DFT results

compound & symmetry & system & functional & remark & result \\
\hline
ZrLaBr$_2$ & R3m & two-dimensional (2D) nanosheet, 3L & PBE+D3(BJ) & - & DOS within ~0.2 eV of E$_F$ 1.130 states/eV per atom \\
α′-InAg$_3$ & - & (111) facet, 12.2 Å thick & PW91 & - & DOS within ~0.2 eV of E$_F$ 0.366 states/eV per atom \\
Fe2PtPd & Pmmm & - & vdW-DF & - & DOS within ~0.2 eV of E$_F$ 0.632 states/eV per atom; mean magnitude of the group velocity on the Fermi surface 4.444 10⁵ m/s; spin polarization near the Fermi level -50.65 %; largest local spin magnetic moment μ$_{spin}$ 2.922 μ_B \\
ZnAu$_3$ & Pm$\bar{3}$m & (111) facet, 4.6 Å thick & LDA & doubtful: the k-mesh, or the interpolation on it, may be too coarse & DOS within ~0.2 eV of E$_F$ 0.494 states/eV per atom \\